DFT results

| Formula | Symmetry | System | Theory | Remark | Result |
|---|---|---|---|---|---|
| Ti3Mo3C4N2 | P4mm | - | SG4 | - | atomic volume 9.8 Å3/atom |
| Mg5TaO6 | C2/m | - | LDA | doubtful: a missing or small moment may come from starting with too little spin, or none | density of states within about 0.4 eV of the Fermi energy 0.536 states/eV per atom |
| Y2CrN | R-3m | (0001) plane strained biaxially by +3% | MS-B86bl | - | density of states within about 0.2 eV of the Fermi energy 0.528 states/eV per atom; mean Fermi velocity ⟨vF⟩ 2.970 10⁵ m/s; DOS spin polarization near EF 8.70 %; maximum atom-resolved spin moment 3.967 Bohr magnetons; E_strained − E_unstrained 19.17 meV/atom; average in-plane normal stress (+ tensile, − compressive) 4.823 GPa |
| Sr2LuBiO6 | C2/m | - | PBEsol | doubtful | hole effective mass (harmonic mean over directions) 1.385 m_e |